With HSE06, we obtain for a neutral missing lead atom (v$_{Pb}$) (site 2 of 3) in MgPb$_3$S$_3$Se (P1) (supercell of 32 atoms) a calculated width of the largest electronic gap close to E$_F$ of 1.433 eV and a calculated electronic gap between occupied and empty levels of 0.000 eV.